First-principles data

At the r2SCAN level, BaZnO2 (barium zincate) (P3_121) shows a low-frequency dielectric constant of 13.6.
At the r2SCAN level, MgIn2O4 (magnesium indium oxide) (P2_1/m) shows a low-frequency dielectric constant of 9.6.